Computed values

At the r2SCAN level, Na₄Ni₅Pd (space group Cm, #8) (remark: doubtful) shows a bulk elastic modulus of 55 GPa.